With LAK on r²SCAN geometries, we obtain for an O atom (neighbours Ga at 2.07 Å (which has 5 O), In at 2.17 Å (6 O), In at 2.20 Å (6 O), In at 2.34 Å (4 O); 4.18 Å from the defect) at an O vacancy holding one H (charge 0; as H on metal; the missing O was bonded to 1 In and 2 Ga; nearest metals In at 2.1 Å, Ga at 2.1 Å, Ga at 2.2 Å, Ga at 3.1 Å and In at 3.4 Å) in amorphous indium-gallium oxide (1:1 In:Ga) (remark: not checked against measurements; a learned potential made the glass; this form is never the stable one in HSE06) a ¹⁷O Fermi contact term of -81.0 MHz, a ¹⁷O hyperfine principal value (smallest in magnitude) of -71.0 MHz, a principal ¹⁷O hyperfine coupling constant of intermediate magnitude of -71.0 MHz and a ¹⁷O HFC tensor principal value of greatest magnitude of -103 MHz.
Calculations on the gas-phase abstraction Cu(hfac)(cod) + H → Cu(cyclo[CH2CH2CHCHCH2CHCHCH])(hfac) + H2 (cod: 1,5-cyclooctadiene, hfac: hexafluoroacetylacetonate) with transition-state theory with Eckart tunneling on PBE0-D3(BJ)//ωB97X-D3(BJ) (remark: not checked against measurements) yield a log10 rate constant (cm3 molecule-1 s-1, 100 °C, high-P limit) of -11.4, a log10 rate constant (cm3 molecule-1 s-1, 200 °C, high-P limit) of -11.2, a log10 rate constant (cm3 molecule-1 s-1, 300 °C, high-P limit) of -11.1 and a log10 rate constant (cm3 molecule-1 s-1, 400 °C, high-P limit) of -11.0.